DFT results

At the r2SCAN+rVV10 level, a single Mg adatom on Al(100) shows an adatom–surface-atom exchange energy of 0.099 eV.